DFT results

[PBEsol+D3(BJ)] (0 1 0)-oriented In₃GaN₄ surface (Cm), 3.5 Å thick layer: ionization potential = 5.41 eV
[WC] InGa₃Sb₄ (P-43m): calculated band gap E_g = 0.00 eV [experimental value: Ga0.75In0.25Sb (alloy, F-43m): band gap 0.5 eV (polycrystal, 300 K, electrical and optical)]